Calculated properties

- Re_i in amorphous Ta$_{50}$C$_{25}$N$_{25}$, optimized from starting points in the largest free-volume pockets, avg. over sites: RPBE on r2SCAN geometries (remark: the same calculation in r2SCAN missed its lab check; a learned potential made the glass; a lower path may be missing; the glass settled further at some sites; single hops understate the barrier to diffusion) energy barrier of the most facile single hop 2.01 eV, saddle-point solution energy of the lowest-barrier hop vs. bulk Re 2.79 eV
- Zn_4 cluster on 1L-WS$_{2}$, most stable 3D or vertical isomer: r2SCAN+rVV10 shortest Zn-Zn distance in the cluster 2.58 Å, nearest-neighbor distance to a surface S atom 3.33 Å, Σq_Bader over the cluster atoms 0.18 e, m$_{s}$ of the cluster (Hirshfeld, net) 0.0 Bohr magnetons, adhesion energy relative to the free cluster frozen in its supported geometry (positive = bound) 0.54 eV
- C (Fd-3m), Si on C's site at the 30° Shockley partial, Burgers vector 1/6⟨112⟩, line along ⟨110⟩, glide plane (111), core structure: glide set, with its core atoms paired along the line, one defect per 10.1 Å of line: HSE06 on r2SCAN geometries (remark: the same calculation in r2SCAN missed its lab check in Si) dislocation binding energy of the defect with charge 0, positive if attractive 1.78 eV
- anatase titania, Be diffusing interstitially, path: the lowest for long-range travel, charge +2: DFT-PBEsol (remark: not checked against measurements) migration barrier 1.14 eV, activation volume for migration (positive when the barrier increases with pressure) -1.3 Å^3, slope of migration energy vs. tensile biaxial strain in the (001) plane -138 meV/%, min. dE_m/dε over orientations (uniaxial stress ∥ [100], tensile ε > 0) -90 meV/%, max. dE_m/dε over orientations (uniaxial stress ∥ [100], tensile ε > 0) -24 meV/%
- beta-gallium(III) oxide, Ca on the Ga site next to H at an interstitial site (Ca$_{\mathrm{Ga}}$–H$_{\mathrm{i}}$), charge 0, on the Ga site with 6 O at 1.94 to 2.07 Å, atom: O with 1 H at 1.01 Å, 2 Ga at 1.90 to 2.07 Å and 1 Ca at 2.32 Å, 1.0 Å from the defect: DFT-r2SCAN ground-state Bader charge of O -1.36 e, change in O Bader charge relative to the perfect crystal -0.06 e
- magnesium metal (P6$_{3}$/mmc), cleavage fracture on (01$\bar{1}$2) planes, split where the atomic layer spacing is 0.63 Å: PBEsol on rescaled r2SCAN geometries (remark: not checked against measurements) relaxed work of separation W$_{sep}$ in the 1×1 surface cell (both surfaces combined) 1.57 J/m^2, rigid W$_{sep}$ (both faces together, unrelaxed) 1.586 J/m^2, maximum traction under rigid separation (estimated at the r2SCAN peak-traction opening) 7.62 GPa
- In2O3 (Ia-3) with Pb on 3.12% of the In sites (9.5×10²⁰ cm⁻³), periodic array of neutral dopants, site beside 6 O, at the undoped r2SCAN lattice, site symmetry 2, no spin-orbit coupling: HSE06 on r2SCAN geometries (remark: not checked against measurements; another form is close in energy, and other methods may prefer it; a negative gap means that bands overlap; its carriers are neither clearly free nor bound) computed E$_{LUMO}$ − E$_{HOMO}$ of the doped cell over the sampled k-points -0.388 eV
- gallium zinc oxide (amorphous, 1 Ga per 1 Zn), Zn atom (neighbours O at 1.91, 2.07, 2.21 and 2.24 Å; H at 1.68 Å; nearest metal Zn at 2.64 Å; 1.68 Å from the defect) at interstitial H (charge -1; as H on metal; nearest metals Zn at 1.7 Å, Zn at 1.7 Å, Ga at 2.6 Å, Ga at 3.0 Å and Zn at 3.4 Å): HSE06 on r2SCAN geometries (remark: such values missed their lab check; a learned potential made the glass; the structure isn't a minimum in HSE06; usually not the lowest form at this charge; the sign means little, as η is near 1) C_Q (e²qQ/h) of ⁶⁷Zn -18.7 MHz, quadrupole asymmetry parameter η 0.90
- one Sr atom on free-standing graphene with a divacancy whose 4 rim atoms are alternately substituted by N and O: rev-vdW-DF2 on r2SCAN+rVV10 geometries (remark: the same calculation in r2SCAN+rVV10 missed its lab check) adsorption energy at the most stable site, relative to the isolated atom (positive = bound) 3.49 eV, energy of the transition state for crossing the sheet, with the free atom as zero -1.69 eV, energy of the most strongly bound site measured from the adatom state on the pristine sheet -2.56 eV, energy difference between the penetration transition state and an adatom on the pristine sheet, positive if the transition state is higher -0.76 eV
- gaseous InFI2, name: fluorodiiodoindium: binary-encounter-Bethe (BEB) theory on G0W0 levels//ωB97X-D3(BJ) (remark: not checked against measurements) electron-impact TICS at 100 eV 14.3 Å², electron-impact TICS at 200 eV 11.2 Å², electron-impact TICS at 500 eV 6.66 Å², electron-impact TICS at 1000 eV 4.07 Å²
- Mo(CO)6 adsorbed on Si-terminated Mo5Si3(110): detailed balance with unit sticking on optB88-vdW//rev-vdW-DF2 (remark: the same calculation in rev-vdW-DF2 missed its lab check on binding energies) log10(k$_{des}$/s⁻¹) at 200 °C 11.6, log10(k$_{des}$/s⁻¹) at 300 °C 12.4, log10(k$_{des}$/s⁻¹) at 400 °C 12.8
- second TS in the Si-N bond-breaking reaction of the SiCN model cluster Si(CH$_{3}$)(NH$_{2}$)$_{2}$-NHSiH$_{3}$ with H$_{2}$PO$_{4}$⁻(aq), 3 further explicit waters, etchant at 1 mol/L, associative path; at this point: H transfer: ωB97M-V/SMD//B3LYP-D4 WBI(Si–N_leaving) 0.54, IAO charge on the central Si atom 1.66 e, charge of the departing N atom in the intrinsic atomic orbital basis -1.09 e